DFT results

compound, space group, system, theory, remark, result
2H-molybdenum disulphide, -, "Ti(Mo), net spin 0 μB at charge 0 and 1 μB at charge -1", HISS, -, mass-weighted displacement ΔQ between the charge states (0/-1) 0.57 amu^½ Å; largest displacement of an atom between the charge states (0/-1) 0.03 Å
rutile germania, "P4_2/mnm, tetragonal", "Pt(Ge), charge +1, spin 1/2, about D2h symmetry, nucleus: Pt with 6 O at 1.91 to 1.95 Å, part of the defect and with the most spin", r²SCAN on HSE06 geometries, -, net spin on the atom (in its Voronoi cell) 0.367 electrons
InGaZnO4 (amorphous), -, "In atom (neighbours O at 2.12, 2.12, 2.14 and 2.16 Å; H at 1.80 Å; nearest metal Zn at 2.98 Å; 1.8 Å from the defect) at interstitial H (charge -1; as H on metal; nearest metals In at 1.8 Å, In at 2.2 Å, Zn at 2.4 Å, Ga at 3.1 Å and Ga at 3.3 Å)", HSE06 on r²SCAN geometries, "such values missed their lab check, which had only other elements; a learned potential made the glass; usually not the lowest form at this charge; includes a lasting rearrangement of the glass", quadrupole coupling C_Q of ¹¹⁵In 345 MHz; field-gradient asymmetry η 0.52
amorphous indium gallium zinc oxide with an atomic ratio of In:Ga:Zn = 5:1:6, -, "O atom (neighbours Zn at 1.96 Å (which has 5 O), In at 2.09 Å (5 O), In at 2.14 Å (5 O), In at 2.40 Å (6 O)), defect-free, quenched sample 7, rearranged to a lower form, 1 eV broadening, energy scale calibrated to ZnO's measured peak", r²SCAN with a full core hole, such values missed their lab check; a learned potential made the glass, peak energy of the O K-edge absorption (5th of 5 peaks) 546.9 eV
tetragonal dititanium nitride, "P4_2/mnm, tetragonal", Na(Ti), optB86b-vdW on r²SCAN geometries, not checked against measurements, solution energy (against bulk Na and bulk Ti) 3.78 eV
non-crystalline Si3N4 functionalized with NH2 at 4.3 groups/nm² and NH at 4.3 groups/nm², -, "O atom (in C11H20O2; bonded to C, and to Si of the surface; accepting an H bond from O) of reacted 2,2,6,6-tetramethyl-3,5-heptanedione (enol) (inserted into a surface Si-N bond), coverage 0.43 per nm²", r²SCAN on r²SCAN+rVV10 geometries, "one small patch, and a learned potential made the glass; the surface is metastable, as it has a lower form; other products may be lower", "Bader charge of O (ground state) -1.39 e; Bader charge of O (with the core hole, counting its charge) -0.82 e; adsorbate's gain of Bader electrons with the core hole (which overstates the charge transfer) 0.28"
bare (-111) surface of monoclinic ZrO2, -, "S atom (bonded to H and C, and to Zr of the surface; donating an H bond to O) of intact adsorbed MeSH, coverage 0.75 per nm²", r²SCAN+rVV10, "at best metastable, as a reacted form is lower", bond length S-H 1.37 Å; bond length S-C 1.81 Å; bond length S-Zr (to the surface) 2.81 Å; hydrogen-bond length from H to its acceptor (donated to O) 1.90 Å; height above the adsorbate-free surface's top heavy atom 1.6 Å
SiO2/Si(111) (model 2), -, Si atom (bonded to 3 O at 1.61 to 1.63 Å and 1 Si at 2.34 Å; 4.0 Å from the defect's centre; 0.6 Å into the amorphous SiO2 from the interface) at a Si dangling bond (backed by three O) (charge 0; spin moment 1 μB; 1.2 Å into the amorphous SiO2 from the interface) in a stack, PBEsol ΔSCF on HSE06 geometries, atoms' shifts narrowly missed their lab check; one small model of the interface; the mean of any spin-split line; the frozen core made Si's shifts 12% too large in test molecules, core-level Si 2p binding-energy shift (relative to the same atom without the defect) 0.01 eV
"fluorinated bixbyite In2O3(111), with 3.4 F per nm²", -, "reaction In* + PEt3(g) → In(PEt3)* at a top In atom (originally bonded to 3 O and 3 F), 1.78 nm² cell", RPBE//r²SCAN+rVV10, not checked against measurements; a state may be metastable, reaction energy of the ligand's uptake 0.20 eV
α-cristobalite SiO2(101) with 4.9 single silanols per nm², -, "reaction O-H* + SnBr4 → O-SnBr3* + HBr (first ligand exchange), 1.63 nm² cell", HSE06-D3(BJ)//r²SCAN+rVV10, r2SCAN+rVV10 missed its lab check on barriers, "activation barrier (from the adsorbed state) 0.86 eV; transition-state energy (relative to the separated reactants) 0.15 eV; reverse barrier (from the adsorbed products) 0.32 eV; overall barrier (largest rise from any state to a later one, desorption included) 1.08 eV"
the first transition state in the aqueous oxidation of the Si-Ge bond of Si(OH)3-GeH3 (a cluster model of SiGe) by H2O2 with HF, -, "3 further explicit waters, etchant at 1 mol/L, its parts already together, multistep oxidation; at this point: Si-O forms and H transfer", B3LYP-D4/C-PCM, -, Si-Ge distance (bond to the leaving group) 2.401 Å; magnitude of the imaginary frequency 168 cm-1; Si-O distance (forming bond) 2.083 Å; angle between the forming bond and the bond to the leaving group 82 degrees
amorphous Ga-Zn-O with Ga:Zn = 1:2, -, "O atom (neighbours Zn at 1.97 Å (which has 4 O), Zn at 1.99 Å (4 O), Ga at 2.06 Å (5 O), Zn at 2.11 Å (5 O); 2.62 Å from the defect) at an O vacancy (charge +2; the missing O was bonded to 4 Zn; nearest metals Zn at 2.2 Å, Zn at 2.6 Å, Zn at 3.0 Å, Ga at 3.1 Å and Zn at 3.2 Å), 1 eV broadening, energy scale calibrated to ZnO's measured peak", LAK with a full core hole on r²SCAN geometries, not checked against measurements; a learned potential made the glass, peak cross-section of the O K-edge absorption (1st of 3 peaks) 1.12 Mb; peak cross-section of the O K-edge absorption (2nd of 3 peaks) 0.66 Mb; peak cross-section of the O K-edge absorption (3rd of 3 peaks) 0.46 Mb
amorphous In-Ga-O with In:Ga = 3:1, -, "O atom (bonded to 4 In; 3.98 Å from the defect) (the higher in coupling of 2 such) at interstitial H (charge +1; as a hydroxyl; nearest metals In at 2.6 Å, In at 2.6 Å, In at 2.6 Å, In at 2.8 Å and In at 3.2 Å)", LAK on r²SCAN geometries, such values missed their lab check; a learned potential made the glass; includes a lasting rearrangement of the glass, quadrupole coupling C_Q of ¹⁷O 2.10 MHz
cubic copper, "Fm-3m, cubic", "decohesion at a (111) layer of germanium atoms substituting for copper, 4.52 Ge per nm² or 1 per 4 primitive cells of the plane, neutral cell, cut between atomic planes 2.06 Å apart, with Ge in the crystal before cleaving", r²SCAN, estimated from the stress that remains, expansion normal to the sheet 0.07 Å
amorphous Ga-Zn oxide (Ga:Zn = 1:1), -, "O atom (bonded to 2 Ga and 1 Zn; 2.78 Å from the defect) at an O vacancy (charge +2; the missing O was bonded to 2 Ga and 1 Zn; nearest metals Zn at 1.6 Å, Ga at 2.2 Å, Ga at 2.6 Å, Zn at 3.2 Å and Ga at 3.3 Å)", LAK on r²SCAN geometries, such values missed their lab check; a learned potential made the glass; includes a lasting rearrangement of the glass, quadrupole coupling C_Q of ¹⁷O 4.21 MHz
reaction Ru(acac)3* + O* → Ru(CH3C(O)CHC(CH2)O)(acac)2* + OH* on Ru(0001) precovered with 5.0 O per nm², -, "1.59 nm² cell, acac: acetylacetonate", RPBE//rev-vdW-DF2, the clean surface's cell may differ in width, "energy of the transition state less that on the clean surface, both relative to the gas 1.51 eV"
monoclinic gallium(III) oxide, -, "Rh(Ga), on the Ga site with 6 O neighbours at a mean 2.00 Å, net spin 1 μB at charge +1 and 0 μB at charge 0", DD-r²SCAN, such values missed their lab check, "relaxation energy (charge +1, from the geometry of charge 0) 0.79 eV; Huang Rhys factor (charge +1, from the geometry of charge 0) 13; effective phonon energy (charge +1, along the +1/0 configuration coordinate) 53 meV; relaxation energy (charge 0, from the geometry of charge +1) 0.81 eV; Huang Rhys factor (charge 0, from the geometry of charge +1) 13; effective phonon energy (charge 0, along the +1/0 configuration coordinate) 53 meV"
NiPr2⁻ + SbCl2 fragmentation channel of gas-phase SbCl2(NiPr2)⁻, -, -, ωB97M-V//ωB97X-D3(BJ), not checked against measurements, dissociation energy at 0 K 3.06 eV
intermediate of the gas-phase ligand exchange NbH3Cp2 + AlCl3 → NbH3CpCl + AlCpCl2, -, "singlet, with both the old and the new bonds", PBE0-D3(BJ)//ωB97X-D3(BJ), not checked against measurements, enthalpy at 298 K relative to the separated reactants 23.4 kJ/mol
rutile-structured TiO2 with Ti-site co-substitution of 1 Ga and 1 V per 16-f.u. supercell, -, "lowest arrangement found, stress-free, space group Cm", r²SCAN+rVV10, not checked against measurements, mean bond length of Ti 1.947 Å; shortest bond of Ti 1.845 Å; effective coordination number of Ti 5.8; largest displacement of Ti from its ideal site 0.14 Å; mean bond length of V 1.820 Å; shortest bond of V 1.743 Å
"(OH + H)/Ge(100)-(2×1) (one pair per dimer, all OH on one side of the row)", -, "Zn atom (in C2H5Zn; bonded to C, and to 2 O of the surface) of reacted ZnEt2 (split into C2H6OZn (with OH from the slab, on O) and C2H5 (on Ge)), coverage 0.78 per nm²", r²SCAN ΔSCF on r²SCAN+rVV10 geometries, "its lab check passed, but had no case like this; its calibration, in a metal, may not carry over; other products may be lower", "core-level Zn 2p3/2 binding energy (from the vacuum level of the adsorbate-free surface, calibrated to one measured line) 1026.47 eV"
amorphous In-Ga-Zn oxide (In:Ga:Zn = 2:1:1), -, "O atom (of a hydroxyl; neighbours Zn at 2.02 Å (which has 5 O), In at 2.19 Å (6 O), In at 2.56 Å (5 O); H at 0.981 Å; 0.98 Å from the defect) at two interstitial H from a split H2 (charge 0; as one H on metal and a hydroxyl; the metals nearest to either H are In at 1.7 Å, Zn at 2.5 Å, Ga at 2.6 Å, In at 2.6 Å and Ga at 3.0 Å)", HSE06 ΔSCF on r²SCAN geometries, a learned potential made the glass; the structure isn't a minimum in HSE06, core-level O 1s binding-energy shift (relative to its element's mean in the defect-free film) 1.49 eV
the transition state of the gas-phase protolysis SnCl4 + HBr → SnBrCl3 + HCl, -, singlet path, ωB97X-D3(BJ), -, magnitude of the imaginary frequency 580 cm-1; total Hirshfeld charge on the first reactant's atoms -0.01 e
rutile titania, "P4_2/mnm, tetragonal", "(Mg(Ti)–F(O)) defect complex, charge -1, atom: F with 1 Mg at 2.01 Å, 2 Ti at 2.09 to 2.11 Å and 1 O at 2.59 Å, part of the defect", r²SCAN ΔSCF, "such values missed their lab check, which had only other elements", core-level F 1s binding-energy shift (relative to F on O's site at charge +1) -0.05 eV; initial-state part of the F 1s shift (relative to F on O's site at charge +1) -0.28 eV; final-state (screening) part of the F 1s shift (relative to F on O's site at charge +1) 0.23 eV